Simulation summary

At the r²SCANh level, Cu₃GaLa₂O₆ (space group C2/m, No. 12) (remark: doubtful: it includes the strain energy of another functional's geometry) shows an alloy formation enthalpy from the R3̄m parent compounds LaCuO₂ and GaCuO₂ of 100.2 meV atom⁻¹.